Calculated properties

When a (012̄) slab of Gd₄Zr₃O₁₂ (#2) (terminated by 2 O over O) is calculated with r2SCAN, the on-site magnetic moment μ of the outermost Gd atoms is 6.85 μ_B. When a (010) slab of Cs₅FeO₄ (#14) (terminated by Cs over Cs and Cs) is calculated with r²SCAN+U+rVV10 (remark: The ionisation energy lies outside the usual range, so it may be wrong), the on-site magnetic moment μ of the outermost Fe atoms is 3.70 μ_B.